formula	space group	theory	local magnetic moment on Ce excluding the Nd 4f moments [μ_B]
NdCeCs2S4	P-3m1	r2SCAN+rVV10	0.99